Calculated properties

At the PET-OMAD-S (machine-learned potential) level, Ti$_{3}$VN$_{4}$ in Cmmm (-2.25% biaxial strain in the (001) plane) shows an energy relative to the unstrained structure of 15.01 meV per atom and a mean biaxial stress (tension positive) of -12.10 GPa.

At the r2SCAN meta-GGA level, Pd$_{5}$ZnBi in P4/mmm (+1% biaxial strain in the (001) plane) shows an energy relative to the unstrained structure of 1.241 meV per atom and a mean biaxial stress (tension positive) of 0.997 GPa.

According to SevenNet-0 (machine-learned potential), MnFe5Pd2 in Pmmm (+1% biaxial strain in the (001) plane) (remark: doubtful: it relaxed to a cell whose proportions differ from the given one's by over 8%) has an energy relative to the unstrained structure of 0.935 meV per atom and a mean biaxial stress (tension positive) of 1.191 GPa.

According to MACE-MPA-0 (machine-learned potential), YCu2Sn2 in P4/nmm (-2% biaxial strain in the (001) plane) has an energy relative to the unstrained structure of 4.767 meV per atom and a mean biaxial stress (tension positive) of -1.903 GPa.

According to r2SCAN+rVV10, CuAu-ordered GaP$_{0.5}$As$_{0.5}$ (+2% biaxial strain in the (001) plane, other dimensions held) has an energy relative to the unstrained structure of 10.95 meV per atom and a mean biaxial stress (tension positive) of 3.760 GPa.

At the Stillinger-Weber (force field) level, Cd4S2SeTe in P3m1 (-3% uniaxial strain along [0001], other dimensions held) shows an energy relative to the unstrained structure of 8.197 meV per atom and a tension-positive uniaxial stress of -3.215 GPa.

According to PET-MAD-S 1.6 (machine-learned potential), TaW$_{3}$C$_{2}$N$_{2}$ in Cm (-1.6% uniaxial strain along [001]) has an energy relative to the unstrained structure of 4.328 meV per atom and a tension-positive uniaxial stress of -8.245 GPa.

At the r2SCAN+D3(BJ) level, C$_{6}$H$_{2}$F$_{4}$O$_{2}$ in P2$_{1}$/c (+3% biaxial strain in the (010) plane, other dimensions held) shows an energy relative to the unstrained structure of 2.560 meV per atom and a mean biaxial stress (tension positive) of 1.175 GPa.

At the PET-OMat-S (machine-learned potential) level, wurtzite InAs in P63mc (+6.75% shear strain between [0001] and [1-100]) shows an energy relative to the unstrained structure of 8.864 meV per atom and a shear stress τ of 1.417 GPa.

According to PET-OMAD-S (machine-learned potential), RbGeBi in P6$_{3}$mc (+1.8% shear strain between [1-100] and [0001]) has an energy relative to the unstrained structure of 0.402 meV per atom and a shear stress τ of 0.197 GPa.

According to rev-vdW-DF2, In$_{2}$B$_{3}$N$_{4}$As in Imm2 (+4.5% biaxial strain in the (001) plane) has an energy relative to the unstrained structure of 43.51 meV per atom and a mean biaxial stress (tension positive) of 12.59 GPa.

At the GGA-PBEsol level, KSrCO$_{3}$F in P-6m2 (-3% biaxial strain in the (0001) plane) shows an energy relative to the unstrained structure of 13.19 meV per atom and a mean biaxial stress (tension positive) of -4.418 GPa.

According to GGA-PBEsol, Sr$_{3}$HfTiO$_{7}$ in I4mm (+1.5% biaxial strain in the (110) plane) has an energy relative to the unstrained structure of 4.969 meV per atom and a mean biaxial stress (tension positive) of 3.939 GPa.

According to MACE-MPA-0 (machine-learned potential), Ti$_{3}$Rh$_{2}$Cu$_{2}$Al in Pmm2 (+2.4% biaxial strain in the (001) plane) has an energy relative to the unstrained structure of 6.368 meV per atom and a mean biaxial stress (tension positive) of 2.813 GPa.

At the HSE06 hybrid DFT level, Mo2Cr3C2 in C2/m (+2.4% uniaxial strain along [100]) shows an energy relative to the unstrained structure of 5.944 meV per atom and a tension-positive uniaxial stress of 8.153 GPa.

At the r2SCAN meta-GGA level, Ba$_{2}$BiTaO$_{6}$ in C2/m (-4.5% uniaxial strain along [010], other dimensions held) (remark: doubtful: two programs disagree under PBEsol) shows an energy relative to the unstrained structure of 24.51 meV per atom.

According to mBEEF, HgAsSb in P3m1 (+2% biaxial strain in the (0001) plane) (remark: doubtful) has an energy relative to the unstrained structure of 1.991 meV per atom.

According to SevenNet-l3i5 (machine-learned potential), beta-tungsten (+2% uniaxial strain along [111]) has an energy relative to the unstrained structure of 3.795 meV per atom and a tension-positive uniaxial stress of 3.732 GPa.

At the PET-OMAD-S+D3(BJ) (machine-learned potential) level, AuS$_{2}$Cl in C222$_{1}$ (-0.5% uniaxial strain along [100]) (remark: doubtful: it relaxed to a cell whose proportions differ from the given one's by over 8%) shows an energy relative to the unstrained structure of 0.197 meV per atom and a tension-positive uniaxial stress of -0.565 GPa.

At the EAM (force field) level, Ta$_{2}$Mo$_{5}$ in R-3m (-1% biaxial strain in the (10-10) plane) shows an energy relative to the unstrained structure of 4.060 meV per atom and a mean biaxial stress (tension positive) of -4.040 GPa.

At the PET-OMat-S (machine-learned potential) level, Ti$_{6}$Co$_{5}$Ir in Immm (+2% uniaxial strain along [010]) shows an energy relative to the unstrained structure of 2.437 meV per atom and a tension-positive uniaxial stress of 2.821 GPa.

At the MACE-MPA-0 (machine-learned potential) level, FeCo$_{6}$Ga$_{3}$ in P2$_{1}$/m (-1.5% uniaxial strain along [100]) shows an energy relative to the unstrained structure of 1.867 meV per atom and a tension-positive uniaxial stress of -3.373 GPa.

At the PET-MAD-S 1.6 (machine-learned potential) level, Ca$_{4}$Mg$_{4}$Si$_{3}$Ge in I4mm (+0.5% biaxial strain in the (001) plane) shows an energy relative to the unstrained structure of 0.363 meV per atom and a mean biaxial stress (tension positive) of 0.489 GPa.

According to PET-OMat-S (machine-learned potential), B1 lead telluride (+3.6% shear strain between [110] and [001]) has an energy relative to the unstrained structure of 1.379 meV per atom and a shear stress τ of 0.344 GPa.